Formula; Symmetry; Case; Theory; Remark; Surface energy [J m⁻²]; experimental value
Au4Cu; I4/mmm; (101) surface, thickness t = 8.5 Å; r2SCAN meta-GGA; -; 1.16; Cu0.2Au0.8 (alloy): mean surface energy = 1.14 J/m² (1123 K)
V3Mo4; I4/mmm; (100) surface, 6.1 Å film; MACE-MPA-0 (machine-learned potential); -; 3.28; -
TaPd5Zn4; P4/mmm; (110) surface, thickness t = 6.0 Å; vdW-DF2; doubtful: it includes the strain energy of another functional's geometry; 0.93; -
Au4Zn; R-3m; (0001) surface, thickness t = 11.4 Å; MACE-MPA-0 (machine-learned potential); -; 0.65; -
CaZn2P2; P-3m1; (10-11) surface, thickness t = 6.1 Å; r2SCAN meta-GGA; -; 1.04; -
TiAuZn2; F-43m; (110) surface, thickness t = 11.0 Å; r2SCAN+SOC; doubtful: it includes the strain energy of another functional's geometry; 1.32; -
Ba2Sr3Pd; Immm; (010) surface, thickness t = 11.9 Å; HSE12; doubtful: it includes the strain energy of another functional's geometry; 0.35; -
La3AuAg3; Imm2; (100) surface, 7.4 Å film; GGA-PBEsol; -; 0.96; -